Computed values

| Crystal | System | Functional | Remark | Change in vacuum level on surface modification, aligned to the potential in the slab interior [eV] |
|---|---|---|---|---|
| Ge(111)-H surface (one H on each top Ge atom) at an adsorbed HCl coverage of 3.2 per nm² | simulation cell with a 1.25 nm² cross-section parallel to the surface | HSE06//r²SCAN+rVV10 | a rebuilt layer, which a real surface needn't reach; r2SCAN+rVV10 missed its lab check on level shifts | 0.56 |